When Al1 O6 Sc2 Y1 (R3) is calculated with DFT (PBEsol), the mean electronic relative permittivity is 4.156, the long-wavelength refractive index (mean over directions) is 2.039 and the birefringence (extraordinary less ordinary index) is -0.060.

We ran DFT (PBEsol) on Be1 Se1 Te3 Zn3 (Pmm2) and found that its mean electronic relative permittivity is 8.363 and its long-wavelength refractive index (mean over directions) is 2.892.

When YTl2BiSe4 (P2/m) is calculated with DFT (PBEsol) (remark: doubtful), the mean electronic relative permittivity is 13.15 and the long-wavelength refractive index (mean over directions) is 3.627.

We ran r2SCAN+D3(BJ)-ATM on ordered Cd0.125Zn0.875S0.625Se0.375 (P3m1) and found that its mean electronic relative permittivity is 5.799 and its long-wavelength refractive index (mean over directions) is 2.408.